Computed values

Na2NbO6Ta [R3, #146] was studied in DFT-PBE (remark: doubtful: it includes the strain energy of another functional's geometry), where its energy of mixing from NaNbO3 and NaTaO3 in the R3c structure equals 3.640 meV/atom.